{"compound": "Al2WO6", "space_group": "P-31m, No. 162", "method": "PET-MAD-S 1.6 (machine-learned potential)", "remark": "without LO-TO splitting", "top optical phonon [cm⁻¹]": 864}
{"compound": "KRb3F8", "space_group": "Immm, No. 71", "method": "PET-MAD-S 1.6 (machine-learned potential)", "energy of formation [eV per atom]": -1.9}